Computed values

| formula | space group | functional | calculated bandgap energy [eV] | measured |
|---|---|---|---|---|
| RuWB4 | P-6m2 | PBE | 0.0 | - |
| ZnThWO6 | P-1 | HSE06 | 4.2 | - |
| Gd3CrO6 | R-3 | r2SCAN+U | 3.4 | - |
| InLaSr2S4 | Cmmm | r2SCAN+rVV10 | 1.2 | - |
| GaZnLa | Pnma | LDA | 0.0 | - |
| rock-salt SrO | Fm-3m | DD-r2SCANH with spin-orbit coupling | 6.1 | band gap = 6.0 eV |
| BaIn2P2 | P21/m | r2SCAN | 0.7 | - |
| ThCrMnSrO6 | P-1 | r2SCAN+U | 1.3 | - |